Computed values

[r2SCAN+rVV10] amorphous Si₄₆N₃₂C₂₆H₂₈ (SiCN:H, [H] = 21 at.%), reaction Si-N + H2 → Si-H + H-N of one molecule with one Si-N bond, at one 1.84 Å bond picked for a low product, with the attacked Si bonded to 1 N and 3 C, and the leaving N to 3 Si at angles of 84° and 132° to the bond (remark: this method missed its lab check on reaction energies; the glass is a bond-switching model; this glass's gap and easiest reactions may be those of defects): reaction energy (from the free gas and the empty glass, negative if favourable) = -0.89 eV
[ωB97X-D3(BJ)] protonolysis reaction AlH(CH₃)₂(g) + CH₃SH(g) → AlH(CH₃S)(CH₃)(g) + CH₄(g): Al-C distance (reacting bond in the first reactant) = 1.95 Å, Al-C Mayer bond order (reacting bond in the first reactant) = 1.06, Hirshfeld charge on the Al in the first reactant = 0.55 e, H-S distance (reacting bond in the second reactant) = 1.34 Å, H-S Mayer bond order (reacting bond in the second reactant) = 0.98
[r2SCAN on HSE06 geometries] wurtzite gallium nitride, Fe_Ga-Si_Ga, charge +1, spin 5/2, about C1 symmetry, nucleus: Ga with 4 N at 1.93 to 2.01 Å, 3.15 Å from the atom with the most spin: quadrupole coupling eQVzz/h of ⁶⁹Ga = 14.6 MHz, net spin on the atom (in its Voronoi cell) = 0.011 electrons
[PBEsol on r2SCAN geometries] Ga at an Ta site in a-Ta₅₀N₃₂O₁₈, mean over sites (remark: not checked against measurements; a learned potential made the glass; other atoms move most in some hops; some hops don't start from their lowest state; some hops end in hardly any well; sites were chosen for an easy hop of the host's atom): barrier to hop into a neighbouring Ta vacancy = 0.70 eV
[DFT-r2SCAN] monoclinic hafnium oxide [No. 14], Nb_Hf-Hᵢ, net spin 0 μB at charge +2 and 1 μB at charge +1, in a metastable form at charge +1 (remark: the pair isn't bound at some charges; the host also self-traps holes; such energies were too low in their lab check): vertical emission energy if radiative (hole capture at charge +1) = 2.12 eV, vertical photoionization energy (hole release from charge +2) = 3.79 eV
[CCSD(T)//ωB97X-D3(BJ)] gas-phase dissociative electron attachment e⁻ + Mo(NtBu)F → MoF + NtBu⁻ (remark: not checked against measurements; some of this molecule's thresholds have a large triples correction): thermochemical threshold energy at 0 K = 4.82 eV
[DFT-r2SCAN] BAs (F-43m) with C on 6.25% of the As sites (2.3×10²¹ cm⁻³), periodic array of neutral dopants, at the undoped r2SCAN lattice, no spin-orbit coupling (remark: not checked against measurements): number of free holes per dopant = 1
[r2SCAN+rVV10//rev-vdW-DF2] H loss from Si₃H₈* to give SiH₃SiHSiH₃* and H* on the Si-terminated (101̄2) facet of TaSi₂ already carrying 7.9 Br adatoms per nm², 1.53 nm² cell (remark: the same calculation in rev-vdW-DF2 missed its lab check on clean surfaces' barriers; the surface itself rearranges; an adsorbed state may be short-lived; the layer has a lower arrangement that the search missed; the layer rearranges into a higher form than its reference, and a lower one may exist; may include a further rebuilding of the surface; only an estimate, as no saddle converged): reverse activation barrier from the separately adsorbed products = 1.26 eV
[rev-vdW-DF2] bare Ru(0001), band of the C-H stretch of CH bonded to two C and two Ru (one mode per cell) at the reacting site before the step C5H5* → C5H4* + H* (earlier: Cp is adsorbed alone), 1.0 nm² cell (remark: not checked against measurements): infrared intensity (per cell, field normal to the surface) = 0.3 km/mol
[r2SCAN on HSE06 geometries] beta-silicon nitride, C_Si-Hf_Si, charge -1, spin 1/2, about Cs symmetry, nucleus: N with 3 Si at 1.73 to 1.75 Å, 3.84 Å from the atom with the most spin, mean of 2 alike: quadrupole coupling eQVzz/h of ¹⁴N = -2.29 MHz, net spin on the atom (in its Voronoi cell) = 0.010 electrons
[DFT-r2SCAN] In-Ga-O in the amorphous phase (In:Ga at. ratio 1:5), Ga atom (bonded to 4 O; 3.96 Å from the defect) at interstitial H (charge -1; as H on metal; nearest metals Ga at 1.6 Å, In at 2.0 Å, In at 3.3 Å, Ga at 3.4 Å and Ga at 3.5 Å) (remark: not checked against measurements; a learned potential made the glass; usually not the lowest form at this charge; without the cell's charged background, about 0.2 eV higher per unit of positive charge; with the core hole its sign may differ): initial-state Ga 1s binding-energy shift (relative to its element's mean in the defect-free film) = 0.09 eV, initial-state Ga 1s binding-energy shift (relative to the same atom without the defect) = 0.03 eV
[LAK on r2SCAN geometries] amorphous Ga-Zn oxide (Ga:Zn = 2:1), O atom (bonded to 1 Ga and 2 Zn; 2.73 Å from the defect) at an O vacancy holding one H (charge -1; as H on metal; the missing O was bonded to 2 Ga and 1 Zn; nearest metals Ga at 1.8 Å, Ga at 1.9 Å, Ga at 3.1 Å, Ga at 3.1 Å and Zn at 3.3 Å) (remark: such values missed their lab check; a learned potential made the glass; metals trap two of the electrons; the sign means little, as η is near 1): quadrupole coupling C_Q of ¹⁷O = -4.43 MHz